1. β-Ga2O3 (C2/m) with V on 1.67% of the Ga sites (6.3×10²⁰ cm⁻³), periodic array of neutral dopants, site beside 6 O, at the undoped r2SCAN lattice, no spin-orbit coupling: r2SCAN (remark: not checked against measurements; other states lie between the host-like edges) calculated change in the band gap on doping (between the host-like band edges) 0.052 eV
2. wurtzite CdSe (P63mc) with I on 2.78% of the Se sites (4.9×10²⁰ cm⁻³), periodic array of neutral dopants, at the undoped r2SCAN+rVV10 lattice, no spin-orbit coupling: r2SCAN (remark: the same calculation in HSE06 missed its lab check) calculated change in the band gap on doping (between the host-like band edges) 0.007 eV
3. AlAs (space group F-43m) doped with 3.4×10²⁰ cm⁻³ Sn occupying 1.56% of the Al sublattice, without spin-orbit coupling, periodic arrangement of neutral dopant atoms, undoped bulk r2SCAN cell dimensions: TASK on r²SCAN geometries (remark: the same calculation in HSE06 missed its lab check; dopant states pin the Fermi level, so the carrier count is an estimate) calculated change in the band gap on doping (between the host-like band edges) -0.016 eV
4. F-doped Zn$_{2}$SnO$_{4}$ (P$_{4122}$) with 1.56% of the O sites substituted (7.7×10²⁰ cm⁻³), ordered neutral dopant array, site next to 3 zinc and 1 tin atoms, undoped r2SCAN cell, site symmetry 1, no spin-orbit coupling: TASK on r²SCAN geometries (remark: the same calculation in HSE06 missed its lab check; another form is close in energy, and other methods may prefer it) calculated change in the band gap on doping (between the host-like band edges) -0.066 eV